compound & symmetry & theory & result & experiment \\
\hline
Li$_{2}$ZrBr$_{6}$ & P-31m & r2SCAN+rVV10 & mass per unit volume 4.06 g/cc; energy above the convex hull of competing phases -23 meV per atom; cohesive energy 3.69 eV atom⁻¹ & - \\
PrZrN$_{2}$ & R-3m & r2SCAN & mass per unit volume 7.50 g/cc; energy above the convex hull of competing phases -9 meV per atom; electronic DOS g(E$_{F}$) 0.25 per eV per atom & - \\
CaSn3Te4 & Pm-3m & optB86b-vdW & mass per unit volume 5.88 g/cc & - \\
ScHf6N & C2/c & r2SCAN+rVV10 & mass per unit volume 11.76 g/cc; energy above the convex hull of competing phases 38 meV per atom; cohesive energy 6.67 eV atom⁻¹; electronic DOS g(E$_{F}$) 0.69 per eV per atom & - \\
LiY(SO4)2 & I-4 & r2SCAN & mass per unit volume 3.75 g/cc; energy above the convex hull of competing phases 74 meV per atom; cohesive energy 5.03 eV atom⁻¹ & - \\
La3IrO7 & Cmcm & r2SCAN & mass per unit volume 7.50 g/cc; energy above the convex hull of competing phases -3 meV per atom; cohesive energy 6.39 eV atom⁻¹ & - \\
La$_{4}$SiO$_{2}$ & Cmcm & r2SCAN & mass per unit volume 6.43 g/cc; energy above the convex hull of competing phases 59 meV per atom; cohesive energy 5.68 eV atom⁻¹; electronic DOS g(E$_{F}$) 0.43 per eV per atom & - \\
Rb2Zn3O4 & C2/c & r2SCAN & mass per unit volume 5.15 g/cc; energy above the convex hull of competing phases -28 meV per atom; cohesive energy 3.48 eV atom⁻¹ & - \\
Ag$_{4}$HgGe$_{2}$S$_{7}$ & Cc & r2SCAN+rVV10 & mass per unit volume 5.36 g/cc; energy above the convex hull of competing phases 4 meV per atom; cohesive energy 3.36 eV atom⁻¹ & density 5.321 g/cm³ (monoclinic, calculated from X-ray cell) \\
Co$_{2}$ZnGe$_{2}$ & P-3m1 & r2SCAN & mass per unit volume 8.27 g/cc; energy above the convex hull of competing phases 79 meV per atom; cohesive energy 3.75 eV atom⁻¹; electronic DOS g(E$_{F}$) 0.57 per eV per atom & - \\
ScCo3Si2 & P6/mmm & r2SCAN & mass per unit volume 6.12 g/cc; energy above the convex hull of competing phases 32 meV per atom; cohesive energy 5.16 eV atom⁻¹; electronic DOS g(E$_{F}$) 0.41 per eV per atom & - \\
Ho$_{6}$NiBi$_{2}$ & P-62m & r2SCAN & mass per unit volume 9.99 g/cc; electronic DOS g(E$_{F}$) 0.58 per eV per atom & - \\
TaNi$_{2}$Ru & P4/mmm & r2SCAN & mass per unit volume 12.87 g/cc; energy above the convex hull of competing phases -5 meV per atom; cohesive energy 6.21 eV atom⁻¹; electronic DOS g(E$_{F}$) 0.64 per eV per atom & - \\
Ta$_{2}$NbTe$_{6}$ & C2/m & r2SCAN+rVV10 & mass per unit volume 8.42 g/cc; energy above the convex hull of competing phases -5 meV per atom; cohesive energy 4.75 eV atom⁻¹; electronic DOS g(E$_{F}$) 0.36 per eV per atom & - \\
zincblende AlP & - & r2SCAN & mass per unit volume 2.34 g/cc; energy above the convex hull of competing phases -589 meV per atom; cohesive energy 4.24 eV atom⁻¹ & density 2.4 g/cm³ (cubic, 300 K), cohesive energy 4.26 eV per atom (bulk 3D crystal) \\
Zr$_{8}$SnSi$_{7}$ & P-1 & r2SCAN & mass per unit volume 5.91 g/cc; energy above the convex hull of competing phases 50 meV per atom; cohesive energy 5.98 eV atom⁻¹; electronic DOS g(E$_{F}$) 0.23 per eV per atom & - \\
B13C2 & R-3m & r2SCAN & mass per unit volume 2.46 g/cc; energy above the convex hull of competing phases -7 meV per atom; cohesive energy 6.47 eV atom⁻¹; electronic DOS g(E$_{F}$) 0.22 per eV per atom & B6.5C (alloy, R-3m): density 2.44 g/cm³ (X-ray) \\
Ti(CO3)2 & P21/c & r2SCAN & mass per unit volume 2.67 g/cc; energy above the convex hull of competing phases 47 meV per atom; cohesive energy 6.08 eV atom⁻¹ & - \\
Nb$_{5}$B$_{6}$ & Cmmm & r2SCAN & mass per unit volume 7.39 g/cc; energy above the convex hull of competing phases -1 meV per atom; cohesive energy 7.12 eV atom⁻¹; electronic DOS g(E$_{F}$) 0.27 per eV per atom & - \\
T2-MgAl$_{2}$C$_{2}$ & P-3m1 & r2SCAN+rVV10 & mass per unit volume 3.01 g/cc; energy above the convex hull of competing phases -43 meV per atom; cohesive energy 5.15 eV atom⁻¹ & - \\
Mo3Al8 & C2/m & r2SCAN & mass per unit volume 5.10 g/cc; energy above the convex hull of competing phases -22 meV per atom; cohesive energy 4.52 eV atom⁻¹; electronic DOS g(E$_{F}$) 0.04 per eV per atom & density 5.049 g/cm³ (monoclinic, phase stable above 1403 K, X-ray) \\
InSbTe$_{3}$ & R3m & r2SCAN+rVV10 & mass per unit volume 6.40 g/cc; energy above the convex hull of competing phases 15 meV per atom; cohesive energy 2.85 eV atom⁻¹ & - \\
HgCd2Te3 & P3m1 & r2SCAN+rVV10 & mass per unit volume 6.46 g/cc; energy above the convex hull of competing phases 3 meV per atom; cohesive energy 2.21 eV atom⁻¹ & - \\
ZrTe$_{5}$ & Cmcm & vdW-DF3-opt2 & mass per unit volume 6.07 g/cc; energy above the convex hull of competing phases -2 meV per atom; electronic DOS g(E$_{F}$) 0.06 per eV per atom & density 6.079 g/cm³ (298 K, pycnometry) \\